First-principles data

## MoTc₂C₂ (P6₃/mmc, no. 194)
r2SCAN results
reflectivity at 58.4 nm (TDDFT): 35.0 %
reflectivity at 30.4 nm (TDDFT): 0.62 %
TDDFT absorption depth at 58.4 nm: 4.6 nm
TDDFT absorption depth at 30.4 nm: 15.9 nm

## zinc blende BeS
LDA results
reflectivity at 58.4 nm (TDDFT): 22.2 %
reflectivity at 30.4 nm (TDDFT): 0.36 %
TDDFT absorption depth at 58.4 nm: 13.7 nm
TDDFT absorption depth at 30.4 nm: 249.7 nm

## Re₂IrB₆ (Cmcm, no. 63)
r2SCAN results
reflectivity at 58.4 nm (TDDFT): 45.8 %
reflectivity at 30.4 nm (TDDFT): 1.24 %
TDDFT absorption depth at 58.4 nm: 5.4 nm
TDDFT absorption depth at 30.4 nm: 29.2 nm

## BaBe₂S₃ (Cmcm, no. 63)
r2SCAN results
reflectivity at 58.4 nm (TDDFT): 13.9 %
reflectivity at 30.4 nm (TDDFT): 0.44 %
TDDFT absorption depth at 58.4 nm: 8.9 nm
TDDFT absorption depth at 30.4 nm: 125.0 nm

## WRe₁₄Ru (P-6m2, no. 187)
r2SCAN results
reflectivity at 58.4 nm (TDDFT): 49.5 %
reflectivity at 30.4 nm (TDDFT): 0.25 %
TDDFT absorption depth at 58.4 nm: 4.0 nm
TDDFT absorption depth at 30.4 nm: 33.5 nm

## BeS₃ (I-43m, no. 217)
r2SCAN results
reflectivity at 58.4 nm (TDDFT): 13.8 %
reflectivity at 30.4 nm (TDDFT): 0.27 %
TDDFT absorption depth at 58.4 nm: 15.9 nm
TDDFT absorption depth at 30.4 nm: 311.8 nm
ratio of the absorption depth at 30.4 nm to that at 58.4 nm: 19.7

## AcAlS₃ (Pnma, no. 62)
r2SCAN results
reflectivity at 58.4 nm (TDDFT): 14.5 %
reflectivity at 30.4 nm (TDDFT): 0.46 %
TDDFT absorption depth at 58.4 nm: 9.4 nm
TDDFT absorption depth at 30.4 nm: 127.9 nm

## Re₂RuIr (P-6m2, no. 187)
r2SCAN results
reflectivity at 58.4 nm (TDDFT): 41.3 %
reflectivity at 30.4 nm (TDDFT): 0.80 %
TDDFT absorption depth at 58.4 nm: 3.7 nm
TDDFT absorption depth at 30.4 nm: 22.2 nm

## CsAlSi₁₆ (Fd-3m, no. 227)
r2SCAN results
reflectivity at 58.4 nm (TDDFT): 5.8 %
reflectivity at 30.4 nm (TDDFT): 0.18 %
TDDFT absorption depth at 58.4 nm: 39.2 nm
TDDFT absorption depth at 30.4 nm: 255.9 nm

## WRe₆Ru (P-6m2, no. 187)
r2SCAN results
reflectivity at 58.4 nm (TDDFT): 48.4 %
reflectivity at 30.4 nm (TDDFT): 0.30 %
TDDFT absorption depth at 58.4 nm: 4.0 nm
TDDFT absorption depth at 30.4 nm: 28.4 nm

## Re₇Ir (P-6m2, no. 187)
r2SCAN results
reflectivity at 58.4 nm (TDDFT): 48.6 %
reflectivity at 30.4 nm (TDDFT): 0.39 %
TDDFT absorption depth at 58.4 nm: 3.9 nm
TDDFT absorption depth at 30.4 nm: 31.3 nm

## Si
LDA results
reflectivity at 58.4 nm (TDDFT): 5.2 %
reflectivity at 30.4 nm (TDDFT): 0.17 %
TDDFT absorption depth at 58.4 nm: 106.5 nm
TDDFT absorption depth at 30.4 nm: 228.6 nm

## MoRe₃Os₄ (P-6m2, no. 187)
r2SCAN results
reflectivity at 58.4 nm (TDDFT): 46.7 %
reflectivity at 30.4 nm (TDDFT): 0.83 %
TDDFT absorption depth at 58.4 nm: 3.8 nm
TDDFT absorption depth at 30.4 nm: 18.7 nm

## W₅B₄C₃ (P-6m2, no. 187)
r2SCAN results
reflectivity at 58.4 nm (TDDFT): 45.8 %
reflectivity at 30.4 nm (TDDFT): 0.55 %
TDDFT absorption depth at 58.4 nm: 5.2 nm
TDDFT absorption depth at 30.4 nm: 18.7 nm

## Tc2Os3C (P-6m2)
r2SCAN results
reflectivity at 58.4 nm (TDDFT): 39.8 %
reflectivity at 30.4 nm (TDDFT): 0.87 %
TDDFT absorption depth at 58.4 nm: 3.8 nm
TDDFT absorption depth at 30.4 nm: 20.3 nm

## LaAcBeS4 (Imma)
r2SCAN results
reflectivity at 58.4 nm (TDDFT): 6.1 %
reflectivity at 30.4 nm (TDDFT): 0.43 %
TDDFT absorption depth at 58.4 nm: 12.3 nm
TDDFT absorption depth at 30.4 nm: 89.1 nm

## MoRu₃Os₄ (P-6m2, no. 187)
LDA results
reflectivity at 58.4 nm (TDDFT): 38.7 %
reflectivity at 30.4 nm (TDDFT): 1.35 %
TDDFT absorption depth at 58.4 nm: 3.8 nm
TDDFT absorption depth at 30.4 nm: 14.8 nm

## NiIr₂ (Pnma, no. 62)
r2SCAN results
reflectivity at 58.4 nm (TDDFT): 24.9 %
reflectivity at 30.4 nm (TDDFT): 2.43 %
TDDFT absorption depth at 58.4 nm: 4.1 nm
TDDFT absorption depth at 30.4 nm: 13.1 nm

## zinc blende AlP (F-43m, no. 216)
LDA results
reflectivity at 58.4 nm (TDDFT): 4.5 %
reflectivity at 30.4 nm (TDDFT): 0.16 %
TDDFT absorption depth at 58.4 nm: 67.3 nm
TDDFT absorption depth at 30.4 nm: 277.5 nm

## LiBe₂BS₄ (I-4, no. 82)
r2SCAN results
reflectivity at 58.4 nm (TDDFT): 17.6 %
reflectivity at 30.4 nm (TDDFT): 0.34 %
TDDFT absorption depth at 58.4 nm: 13.0 nm
TDDFT absorption depth at 30.4 nm: 231.2 nm

## Tc₂OsC (P-6m2, no. 187)
r2SCAN results
reflectivity at 58.4 nm (TDDFT): 38.3 %
reflectivity at 30.4 nm (TDDFT): 0.60 %
TDDFT absorption depth at 58.4 nm: 4.1 nm
TDDFT absorption depth at 30.4 nm: 19.5 nm

## Al₃BS₆ (P6₃, no. 173)
r2SCAN results
reflectivity at 58.4 nm (TDDFT): 7.7 %
reflectivity at 30.4 nm (TDDFT): 0.19 %
TDDFT absorption depth at 58.4 nm: 22.4 nm
TDDFT absorption depth at 30.4 nm: 333.8 nm

## rutile IrO₂
r2SCAN results
reflectivity at 58.4 nm (TDDFT): 13.1 %
reflectivity at 30.4 nm (TDDFT): 2.47 %
TDDFT absorption depth at 58.4 nm: 6.5 nm
TDDFT absorption depth at 30.4 nm: 11.2 nm

## LiRu₈N (P3m1, no. 156)
r2SCAN results
reflectivity at 58.4 nm (TDDFT): 27.0 %
reflectivity at 30.4 nm (TDDFT): 0.94 %
TDDFT absorption depth at 58.4 nm: 4.2 nm
TDDFT absorption depth at 30.4 nm: 19.8 nm